First-principles data

Task: estimate the PET-OMAD-S (machine-learned potential) result for ordered GeTe$_{0.5}$Se$_{0.5}$ (Pm, no. 6).
Answer: Hill shear modulus 23.54 GPa, E$_{VRH}$ 59.50 GPa, Γ-point frequency of the computational cell's topmost phonon branch 157.7 1/cm, enthalpy of mixing ΔH$_{mix}$ from the R3m end members GeTe and GeSe 21.43 meV atom⁻¹, Poisson's ratio (Hill) 0.264 and isotropic aggregate V$_P$ 3.520 km s⁻¹